Computed values

Formula & Space group & System & Functional & Remark & Result \\
\hline
BN & F-43m & V$_\text{B}$–In$_\text{B}$ center, minimum-energy geometry along the jump path & r2SCAN meta-GGA & a rival form or path lies close; not checked against measurements & Ω$_{rel}$ for q = -3 with E$_{F}$ at the valence-band maximum 19.2 Å³; ΔV$_{rel}$ (q = -3, E$_{F}$ = E$_{C}$) 17.5 Å³ \\
cubic diamond (C) & - & Ni$_\text{C}$ center, lowest formation energy configuration for each q & HSE06 hybrid DFT & - & Ω$_{rel}$ for q = +1 with E$_{F}$ at the valence-band maximum 7.6 Å³; ΔV$_{rel}$ (q = +1, E$_{F}$ = E$_{C}$) 8.4 Å³; minimum dE_f/dε over defect orientations for biaxial tensile strain in the (001) plane, q = +1, E$_{F}$ at the VBM -454 meV/%; largest (most positive) strain derivative of the formation energy among defect orientations, (001) biaxial tension, charge state +1, Fermi level at the valence band maximum -360 meV/%; lowest slope of formation energy vs. tensile strain among defect orientations, uniaxial stress along [110], charge +1, Fermi level at the valence band maximum -304 meV/%; upper limit over orientations of the formation energy vs. tensile strain slope, uniaxial stress along [110], charge +1, Fermi energy at the valence band edge -145 meV/% \\
wurtzite GaN & - & V$_\text{N}$–B$_\text{Ga}$ center, lowest formation energy configuration for each q & HSE06 hybrid DFT & not checked against measurements & Ω$_{rel}$ for q = +1 with E$_{F}$ at the valence-band maximum -11.7 Å³; ΔV$_{rel}$ (q = +1, E$_{F}$ = E$_{C}$) -5.6 Å³; formation energy shift per percent of tensile biaxial (001) strain, q = +1, at E$_{F}$ = E$_{V}$ 393 meV/%; first derivative of the defect formation energy with respect to tensile strain, [100] uniaxial stress, q = +1, Fermi level pinned at the top of the valence band 134 meV/% \\
face-centered cubic Au & - & V$_\text{Au}$–Pd$_\text{Au}$ center, minimum-energy geometry along the jump path & r2SCAN meta-GGA & a rival form or path lies close; the same calculation in PBEsol missed its lab check & relaxation volume ΔV$_{rel}$ -11.1 Å³ \\
L12 Al3Sc & Pm-3m & Cr on Al's site & RPBE & not checked against measurements & relaxation volume ΔV$_{rel}$ 1.4 Å³; local magnetic moment on the solute atom 3.2 μB; total magnetization change on defect formation 3.5 μB; minimum dE_f/dε over defect orientations for biaxial tensile strain in the (001) plane -14 meV/%; max. slope of formation energy vs. (001) in-plane biaxial tensile strain across orientational variants of the defect -7 meV/%; lowest slope of formation energy vs. tensile strain among defect orientations, uniaxial stress along [100] -8 meV/% \\
diamond cubic Si & Fd-3m & interstitial N, in its lowest form at each charge & HSE06 hybrid DFT & - & Ω$_{rel}$ at q = 0 4.3 Å³; lowest (most negative or least positive) strain derivative of the formation energy among defect orientations, (001) biaxial tension, q = 0 -122 meV/%; maximum dE_f/dε over defect orientations for biaxial tensile strain in the (001) plane, charge state 0 143 meV/%; rate of change of the formation energy with uniaxial-stress tensile strain along [110], q = 0, lowest value over orientations -60 meV/%; maximum ∂E$_{form}$/∂ε over orientations, uniaxial tension along [110] with lateral relaxation, charge state 0 137 meV/% \\
Rh & Fm-3m & Cd$_\text{Rh}$ center & r2SCAN meta-GGA & - & Ω$_{rel}$ (supercell size: 216 sites) 5.0 Å³; d$_{min}$(defect–Rh) 2.74 Å; Q$_{Bader}$(Cd), defect atom 0.46 e \\
monoclinic Ga$_{2}$O$_{3}$ & - & Pd$_\text{i}$ center, minimum-energy geometry along the jump path & HSE06 hybrid DFT & not checked against measurements & Ω$_{rel}$ at q = 0 17.0 Å³ \\
α-quartz SiO$_{2}$ & - & Pt$_\text{Si}$ center, lowest formation energy configuration for each q & HSE06 hybrid DFT & not checked against measurements & Ω$_{rel}$ at q = 0 24.8 Å³ \\
hcp Ru & - & Sc$_\text{Ru}$ center & RPBE & the same calculation in PBEsol missed its lab check & relaxation volume ΔV$_{rel}$ 5.3 Å³; biaxial strain coefficient of the formation energy, (001) plane, tensile strain positive -100 meV/%; ∂E$_{form}$/∂ε for [100] uniaxial loading with free lateral relaxation, tensile strain positive -37 meV/% \\
rock-salt ZrN & Fm-3m & C$_\text{N}$ center & DFT (PBEsol) & not checked against measurements & relaxation volume ΔV$_{rel}$ 2.0 Å³; biaxial strain coefficient of the formation energy, (001) plane, tensile strain positive -53 meV/%; ∂E$_{form}$/∂ε for [100] uniaxial loading with free lateral relaxation, tensile strain positive -22 meV/% \\
Ta$_{2}$N & P-31m & H$_\text{i}$ center, H at its preferred site, with 6 Ta and 2 N in its coordination shell & r2SCAN meta-GGA & rough, from a coarse k-mesh & relaxation volume ΔV$_{rel}$ 1.0 Å³ \\
monoclinic ZrO2 & P21/c & Nb on Zr's site, in its lowest form at each charge & DD-r2SCAN & not checked against measurements & Ω$_{rel}$ at q = 0 -1.7 Å³ \\
Al$_{3}$Ni$_{5}$ & Cmmm & off-center O_Ni, the Ni 4h position (a < b) & r2SCAN meta-GGA & - & Ω$_{rel}$ (supercell size: 192 sites) 3.0 Å³; d$_{min}$(defect–Al) 1.82 Å; displacement of the O defect atom from its site center 1.19 Å; Q$_{Bader}$(O), defect atom -1.75 e \\
monoclinic HfO$_{2}$ & - & Zr$_\text{i}$ center, minimum-energy geometry along the jump path & DFT (PBEsol) & a rival form or path lies close; not checked against measurements & Ω$_{rel}$ for q = +2 with E$_{F}$ at the valence-band maximum 10.1 Å³; ΔV$_{rel}$ (q = +2, E$_{F}$ = E$_{C}$) 13.1 Å³ \\
4H-SiC & P63mc & N on Si's site next to a vacancy of Si, in the lowest form on its migration path & r2SCAN meta-GGA & not checked against measurements & Ω$_{rel}$ for q = -2 with E$_{F}$ at the valence-band maximum -8.6 Å³; ΔV$_{rel}$ (q = -2, E$_{F}$ = E$_{C}$) -9.3 Å³ \\
Pd2Al3 & P-3m1 & Al on Pd's site & r2SCAN meta-GGA & - & Ω$_{rel}$ (supercell size: 135 sites) 4.7 Å³; Bader net charge of the aluminum atom in the antisite defect 0.06 e \\
Ni2Si & Pnma & H migration by the interstitial mechanism, at the highest saddle for diffusion along [010], H next to 2 Ni and 1 Si & r2SCAN meta-GGA & rough, from a coarse k-mesh & relaxation volume ΔV$_{rel}$ 3.8 Å³ \\
α-Al2O3 & R-3c & interstitial Al, in its lowest form at each charge & DD-r2SCAN & not checked against measurements & Ω$_{rel}$ for q = +3 with E$_{F}$ at the valence-band maximum 12.4 Å³; ΔV$_{rel}$ (q = +3, E$_{F}$ = E$_{C}$) 36.6 Å³; formation energy shift per percent of tensile biaxial (001) strain, q = +3, at E$_{F}$ = E$_{V}$ 142 meV/%; first derivative of the defect formation energy with respect to tensile strain, [100] uniaxial stress, q = +3, Fermi level pinned at the top of the valence band 50 meV/% \\
rock-salt MgO & - & H$_\text{i}$–Al$_\text{Mg}$ center, lowest formation energy configuration for each q & r2SCAN meta-GGA & the pair may not be bound; not checked against measurements & Ω$_{rel}$ for q = +2 with E$_{F}$ at the valence-band maximum 3.1 Å³; ΔV$_{rel}$ (q = +2, E$_{F}$ = E$_{C}$) 22.7 Å³; formation energy shift per percent of tensile biaxial (001) strain, q = +2, at E$_{F}$ = E$_{V}$ -45 meV/%; lowest slope of formation energy vs. tensile strain among defect orientations, uniaxial stress along [110], charge +2, Fermi level at the valence band maximum -43 meV/%; upper limit over orientations of the formation energy vs. tensile strain slope, uniaxial stress along [110], charge +2, Fermi energy at the valence band edge 0 meV/% \\
ZrHfO$_{4}$ & Pc & H$_\text{i}$–Al$_\text{Hf}$ center, atomically ordered alloy, global-minimum geometry for each charge state q & DD-r2SCAN & not checked against measurements & Ω$_{rel}$ at q = 0 -1.0 Å³; dE_f/dε for biaxial strain in the (001) plane, tension positive, q = 0 39 meV/%; dE_f/dε (uniaxial stress ∥ [100], tensile ε > 0, q = 0) -54 meV/% \\
rock-salt TiN & Fm-3m & C$_\text{N}$ center & r2SCAN meta-GGA & not checked against measurements & relaxation volume ΔV$_{rel}$ 1.3 Å³; biaxial strain coefficient of the formation energy, (001) plane, tensile strain positive -36 meV/%; ∂E$_{form}$/∂ε for [100] uniaxial loading with free lateral relaxation, tensile strain positive -15 meV/% \\
Al$_{2}$Pt & Fm-3m & V$_\text{Al}$ center & r2SCAN meta-GGA & - & Ω$_{rel}$ (supercell size: 96 sites) -5.2 Å³ \\
NiSi & Pnma & Ni vacancy & r2SCAN meta-GGA & - & Ω$_{rel}$ (supercell size: 192 sites) -4.2 Å³; shortest vacancy–Si distance 2.09 Å \\